Simulation summary

isolated slab with 8 metal-atom layers built from bulk P42/nmc HfO2 in the (100) orientation, orientation given for a 3.6 × 3.6 × 5.2 Å bulk cell, top and bottom each with 3 × (O exchanged for 2 F) per 37 Å² by r²SCAN+rVV10 (remark: not checked against measurements; it may have no barrier to the lower form; only metastable) → average Bader charge per cation in cation layer 1 from the higher-E_vac surface 2.74 e, average Bader charge per cation in cation layer 2 from the higher-E_vac surface 2.69 e, average Bader charge per cation in cation layer 3 from the higher-E_vac surface 2.67 e, average Bader charge per cation in cation layer 4 from the higher-E_vac surface 2.67 e, average Bader charge per cation in cation layer 5 from the higher-E_vac surface 2.68 e, average Bader charge per cation in cation layer 6 from the higher-E_vac surface 2.68 e
free-standing Hf0.5Zr0.5O2 slab (parent phase: monoclinic P21/c, orientation: (-111), cation layers: 2), layered Hf/Zr ordering, 4 adsorbed H2O per face, 44 Å² surface cell by r²SCAN+rVV10 (remark: not checked against measurements) → average Bader charge per cation in cation layer 1 from each surface, both sides averaged 2.67 e
a free-standing (111) film of 5 cation layers cut from polar orthorhombic (Pca21) ZrO2, polar axis c, with 4 × (O replaced by 2 F) on each face per 46 Å² cell by r²SCAN+rVV10 (remark: not checked against measurements) → mean Bader charge of the cations in cation layer 1 from the face the polarization points toward 2.74 e, mean Bader charge of the cations in cation layer 2 from the face the polarization points toward 2.68 e, mean Bader charge of the cations in cation layer 3 from the face the polarization points toward 2.68 e, mean Bader charge of the cations in cation layer 4 from the face the polarization points toward 2.69 e, mean Bader charge of the cations in cation layer 5 from the face the polarization points toward 2.76 e